DFT results

trigonal Al3Pd2 [No. 164] (D513 structure, in tension along [0001], other stresses relaxed) was studied in r²SCAN, where its interatomic distance of the most elongated Pd-Al neighbor pair at 0% strain in tension equals 2.639 angstrom, its interatomic distance of the most elongated Pd-Al neighbor pair at 1% strain in tension equals 2.671 angstrom, its interatomic distance of the most elongated Pd-Al neighbor pair at 2.5% strain in tension equals 2.719 angstrom, its interatomic distance of the most elongated Pd-Al neighbor pair at 5% strain in tension equals 2.803 angstrom, its interatomic distance of the most elongated Pd-Al neighbor pair at 7.5% strain in tension equals 2.891 angstrom and its interatomic distance of the most elongated Pd-Al neighbor pair at 10% strain in tension equals 2.984 angstrom.